Calculated properties

With GGA-PBEsol, we obtain for trigonal Cr$_5$FeSe$_3$Te$_3$ (P3m1) (-1% biaxial strain in the (0001) plane) a lattice parameter a of 3.799 angstrom, a unit-cell edge length c of 17.49 angstrom, a density ρ of 7.105 g/cm3, a mean nearest-neighbour distance of 2.598 angstrom, a shortest Se nearest-neighbour distance of 2.479 angstrom and a first-shell Se bond distance (max.) of 2.617 angstrom.
Calculations on SnGe (P63/mmc) with PBE+D3(BJ) (remark: doubtful) yield an avg. Fermi velocity v$_F$ of 10.31 10⁵ m/s.
Calculations on trigonal MgCd$_3$Te$_4$ (P3m1) with mBJ yield a calculated E$_g$ of 1.90 eV.
With LDA, we obtain for tetragonal Ba$_2$LaTaO$_6$ (P4/mmm) an enthalpy of formation of -3.19 eV atom⁻¹.